Simulation summary

Task: estimate the mBEEF result for Pb3SnTe4 (P4/mmm).
Answer: enthalpy of formation -0.37 eV/atom

Q: What does DFT-HSE06 give for LaSc2N (R-3m)?
A: The enthalpy of formation is -0.90 eV/atom.

Task: estimate the rVV10 result for GaBrI2 (C2/m).
Answer: enthalpy of formation -0.89 eV/atom

Task: estimate the DFT-PBEsol result for Sr2AgGa (Amm2).
Answer: enthalpy of formation -0.31 eV/atom

Q: What does r2SCAN+D3(BJ)-ATM give for MoPt3Zn2 (P4/mmm)?
A: The enthalpy of formation is -0.51 eV/atom.

Q: What does DFT-PBEsol give for Na2YScSe2S2 (P2/m)?
A: The enthalpy of formation is -1.74 eV/atom.

Task: estimate the r2SCAN+SOC result for Sc2C3N6 (R-3c).
Answer: enthalpy of formation -0.90 eV/atom

Q: What does r2SCAN+rVV10 give for Mo2SSeTe2 (R3m)?
A: The enthalpy of formation is -0.56 eV/atom.

Q: What does DFT-PBEsol give for NbZr3C4 (Pmmm)?
A: The enthalpy of formation is -0.87 eV/atom.

Task: estimate the r2SCAN+D3(BJ)-ATM+SOC result for Rb2BaThTe4 (P2/m).
Answer: enthalpy of formation -1.62 eV/atom

Q: What does MACE-MPA-0 (machine-learned potential) give for In2GeI4 (C2/m)?
A: The enthalpy of formation is -0.55 eV/atom.

Q: What does r2SCAN+D3(BJ) give for KNa2InCl6 (R-3) (remark: doubtful: it includes the strain energy of another functional's geometry)?
A: The enthalpy of formation is -1.89 eV/atom.